DFT results

Task: estimate the r²SCAN result for vanadium selenide (VSe) (space group P6_3/mmc).
Answer: mean linear thermal expansivity at 100 K 6.5 10⁻⁶/K, mean linear thermal expansivity at 200 K 10.1 10⁻⁶/K, mean linear thermal expansivity at room temperature 11.1 10⁻⁶/K, mean linear thermal expansivity at 400 K 11.4 10⁻⁶/K, mean linear thermal expansivity at 500 K 11.6 10⁻⁶/K and mean linear thermal expansivity at 700 K 11.8 10⁻⁶/K